Simulation summary

Calculations on the gas-phase DEA reaction VI4 + e⁻ → VI3 + I⁻ with ωB97M-V//ωB97X-D3(BJ) (remark: not checked against measurements; unsure, as CCSD(T) disagrees) yield a thermochemical threshold energy at 0 K of -1.54 eV.

With RPBE//r2SCAN+rVV10, we obtain for the reaction Li* + F* + Hhfac(g) → Li vacancy + Li(hfac)(g) + HF(g) at a top Li atom (originally bonded to 5 F) on LiF (100) surface (1.18 nm² surface cell) (remark: r2SCAN+rVV10 missed its lab check on which materials etch) an overall reaction energy per atom removed of 2.22 eV.

Calculations on w-Al0.67Sc0.33N:Lu with Lu at 12.5% of cation sites (0 GPa, Al26Sc16Lu6N48 quasirandom supercell, single configuration) with r²SCAN (remark: the same calculation in r2SCAN+rVV10 missed its lab check) yield an optical permittivity perpendicular to c of 5.23 and an optical permittivity along c of 5.49.

Calculations on the gas-phase dissociative electron attachment e⁻ + MgHEt → MgEt + H⁻ with B2GP-PLYP-D3(BJ)//ωB97X-D3(BJ) (remark: not checked against measurements) yield a thermochemical threshold energy at 0 K of 2.30 eV.

Calculations on a coherent epitaxial Zr film on Mg(0001) (coverage of 1 monolayer) with r2SCAN+rVV10 yield a work function of 4.26 eV, a shortest distance from the first layer to substrate Mg of 3.17 Å, a magnitude of the top layer's Hirshfeld spin moment per atom of 0.72 μB and a top layer's d-band centre relative to the Fermi level of 1.18 eV.

Calculations on an O vacancy near the interface of amorphous HfO2 on amorphous In2O3 (0.6 Å into the amorphous In2O3 from interface 1, total charge +2, reaction: H in the O vacancy + H on a nearby anion → the vacancy + H2) with HISS (remark: one path at one site in one model; not checked against measurements) yield a reverse barrier of 0.31 eV.

Calculations on an isolated H⁰–Y⁰ atom pair (lowest-energy electronic solution found, head-on encounter, energy as ECM) with scalar-relativistic CCSD(T) (remark: not checked against measurements) yield a distance of closest approach (at 1000 eV) of 0.1792 Å and a distance of closest approach (at 3000 eV) of 0.0947 Å.

With HSE06 on r2SCAN geometries, we obtain for an In atom (bonded to 5 O; to 6 O without the defect; 4.00 Å from the defect) at an O vacancy (charge +2; the missing O was bonded to 2 In and 1 Ga; nearest metals In at 2.1 Å, In at 2.2 Å, Ga at 2.2 Å, In at 3.2 Å and In at 3.9 Å) in amorphous In-Ga-Zn oxide (In:Ga:Zn = 4:1:1) (remark: such values missed their lab check, which had only other elements; a learned potential made the glass) a quadrupole coupling C_Q of ¹¹⁵In of 160 MHz.

Calculations on an N atom (bonded to 2 C and Hf, and to Al of the surface) of intact adsorbed HfCp(NMe2)3 on clean NiAl(110) (θ = 1.08 nm⁻²) with r2SCAN ΔSCF on r2SCAN+rVV10 geometries (remark: its lab check passed, but had no case like this; the hole is probably overscreened in this small cell) yield a core-level N 1s binding energy (from the Fermi level, calibrated to one measured line) of 398.83 eV.

With LDA on r2SCAN+rVV10 geometries, we obtain for the (10-10) 180° domain wall in wurtzite Zn0.917Mg0.083O (zigzag inversion domain wall IDB*, one random distribution of the alloying elements, 216 sites in the model) (remark: not checked against measurements) a wall energy of 187 mJ/m² and a mean barrier for the wall to move one step, held flat of 257 mJ/m².

Calculations on the reaction [C5H13O2Si]* + Hf(NMe2)4 → NMe2* + [C5H13O2Si]Hf(NMe2)3* (Hf(NMe2)4 = tetrakis(dimethylamido)hafnium) at a full inhibitor layer of trimethoxy(propyl)silane (bound by Si(nPr)(OMe)3 + H* → SiC5H13O2* + CH4O; 2.3 per nm²) on m-ZrO2(-111) hydroxylated with 4.5 bridging OH nm⁻² (1.33 nm² supercell) with HSE06-D3(BJ)//r2SCAN+rVV10 (remark: not checked against measurements; from a constrained structure, not a true saddle) yield a transition-state energy (relative to the separated reactants) of 3.29 eV and an activation barrier (from the adsorbed state) of 4.05 eV.

With rev-vdW-DF2//r2SCAN+rVV10, we obtain for the reaction TiCl4 → TiCl3* + Cl* on amorphous TiO2 with 4.1 OH/nm² (1.46 nm² supercell) (remark: r2SCAN+rVV10 missed its lab check on barriers; one patch of a glass that a learned potential made; the adsorbed molecule has a nearly broken bond) an activation barrier (from the adsorbed state) of 0.54 eV.